{"compound": "C2Ge5Pb", "space_group": "No. 25", "method": "PET-OMAD-S (machine-learned potential)", "volume per atom [Å^3/atom]": 18.5}
{"compound": "ordered Ge0.5Si2.5N4", "space_group": "No. 216", "system": "+0.8% axial strain in the [111] direction", "method": "GAM", "volume per atom [Å^3/atom]": 8.6}